Simulation summary

At the r²SCAN+rVV10 level, a free-standing (100) slab of monoclinic (P21/c) Hf0.5Zr0.5O2 with 6 cation layers (layer-by-layer Hf/Zr alternation, 1 O per surface exchanged for F (2 F per O) in a 27 Å² cell) (remark: the same calculation in HSE06 missed its lab check; the k-mesh can miss a band edge) shows an ionisation energy from the bulk band edge (mean of both faces) of 9.04 eV.
At the r²SCAN+rVV10 level, a free-standing (112) film of 8 cation layers cut from tetragonal (P42/nmc) HfO2 (indexed on a 3.6 × 3.6 × 5.2 Å cell, at +3% biaxial strain, bare) (remark: the same calculation in HSE06 missed its lab check; it may have no barrier to the lower form; only metastable; the k-mesh can miss a band edge) shows an ionisation energy from the bulk band edge (mean of both faces) of 6.29 eV.
According to one-shot HSE06 on r²SCAN+rVV10 orbitals and geometries, the 5-cation-layer CeO2(111) slab (fluorite, Fm-3m) in vacuum (HCl coverage of 3 per 51 Å² on each side) (remark: not checked against measurements; sensitive to the arrangement of H; the k-mesh can miss a band edge) has a mean IE of the two faces of 8.32 eV.
At the r²SCAN+rVV10 level, a polar o-phase (Pca21) HfO2 (111) film with 6 layers of metal ions and vacuum on both sides (polar axis c, with 1 × (OH⁻ added on the positive face and H⁺ added on the negative face), doped with 1 Al for Hf and 1 interstitial H per 45 Å² cell, dopants in the middle layers) (remark: not checked against measurements; sensitive to the arrangement of H; the k-mesh can miss a band edge) shows an ionisation potential at the positive polar surface of 6.54 eV, an IE of the P⁻ face of 6.22 eV, an electron affinity E_vac − EC on the side with positive bound polarization charge of 2.11 eV, an EA of the negatively polarized surface of 1.78 eV and a calculated bandgap energy (counting any surface states) of 4.43 eV.
At the r²SCAN+rVV10 level, a T-phase (P42/nmc) ZrO2 (101) film with 6 layers of metal ions and vacuum on both sides (hkl with respect to a = 3.6 Å, b = 3.6 Å, c = 5.2 Å, bare surfaces, 1 Ce on Zr sites per 45 Å² supercell, dopants in cation layer 2 from the surface) (remark: not checked against measurements; the k-mesh can miss a band edge) shows an IP (surface near the dopants) of 7.15 eV, a far-side ionization potential (IP) of 7.14 eV, an electron affinity χ on the dopant side of 5.03 eV, a far-side electron affinity of 5.02 eV and a calculated bandgap energy (counting any surface states) of 2.12 eV.